Calculated properties

Crystal & Case & Method & Remark & Calculated gap of the thin slab with its surface states (before the step) [eV] & Highest occupied level of the slab (before the step, relative to vacuum) [eV] & Lowest unoccupied level of the slab (before the step, relative to vacuum) [eV] & Calculated gap of the thin slab with its surface states (at the transition state) [eV] & Calculated gap of the thin slab with its surface states (after the step, with any gaseous product gone) [eV] & Highest occupied level of the slab (after the step, with any gaseous product gone, relative to vacuum) [eV] \\
\hline
Ge(100)-(2×1), with one H on each dimer atom & etch step (*Ge)2GeF2 + HF(g) + HF(g) → (*Ge)GeF3 + *GeH + HF(g) (HF breaking the Ge-Ge back bond, with a second HF as the proton's relay; once the site has reacted with 1 HF), 1.28 nm² cell & HSE06-D3(BJ)//r2SCAN+rVV10 & its k-points omit Γ, so the gap may be too wide & 1.84 & -5.46 & -3.62 & 1.72 & 1.85 & -5.67 \\